Computed values

Calculations on C12H12N2O2 (P-1, no. 2) (3 GPa) with B3PW91 yield a calculated smallest direct gap of 2.453 eV.
With PBEsol, we obtain for InAl3As2P2 (Pm) (on the lattice of GaAl3As2P2) a calculated smallest direct gap of 1.341 eV.
Calculations on Na4BaAs2 (R-3m, no. 166) (+2% equibiaxial strain in (10-10)) with HSE06 yield a calculated smallest direct gap of 1.072 eV, a hole mass (harmonic mean over directions) of 0.333 m_e, an energy relative to the unstrained cell of 3.755 meV/atom and a mean in-plane stress, positive in tension of 1.065 GPa.
With r2SCAN, we obtain for Pb2SnS3 (Immm, no. 71) (optimized from an Immm cell) a calculated smallest direct gap of 0.192 eV.
With HSE06, we obtain for black orthorhombic CsPbI3 (-0.75% equibiaxial strain in (001)) a calculated smallest direct gap of 3.321 eV.
With GW (G0W0@PBE), we obtain for K2GeF6 (P-3m1, no. 164) (+2.4% equibiaxial strain in (0001)) a calculated smallest direct gap of 10.34 eV.
Calculations on C28H16N2 (C2/c, no. 15) (3 GPa) with non-SCC DFTB+LJ (tight binding) yield a calculated smallest direct gap of 1.787 eV.
Calculations on Pb2La2ZnW2O12 (R-3) with HSE12s yield a calculated smallest direct gap of 4.048 eV.